DFT results

crystal  symmetry  system  method  remark  substitutional energy [eV]
indium cadmium bromide InCdBr₃  Pnma, #62  Te_{Br} defect (2-fold site), 1 in 24  DFT-PBEsol  -  1.92
Ag₂BaBSe₄  I4̄2m, #121  Al_{B} defect, 1 in 4  r2SCAN+SOC  doubtful: it includes the strain energy of another functional's geometry  -2.00